DFT results

| Crystal | System | Method | Remark | Quadrupole coupling C_Q of ¹⁷O [MHz] | Field-gradient asymmetry η |
|---|---|---|---|---|---|
| amorphous phase of InGaZnO4 (270 K/ps quench) | O atom (bonded to 2 Ga and 1 Zn at 1.81 to 1.97 Å), undefected host, quenched structure no. 8 | r2SCAN meta-GGA | such values missed their lab check; a learned potential made the glass | 5.07 | 0.14 |
| amorphous In-Zn oxide (In:Zn = 1:3) | O atom (bonded to 2 In and 2 Zn; 3.80 Å from the defect) at an O vacancy holding two H (charge +2; as one H on metal and a hydroxyl; the missing O was bonded to 1 In and 3 Zn; nearest metals Zn at 2.0 Å, Zn at 2.3 Å, Zn at 2.4 Å, In at 2.4 Å and Zn at 3.2 Å) | r2SCAN meta-GGA | such values missed their lab check; a learned potential made the glass | -2.11 | 0.35 |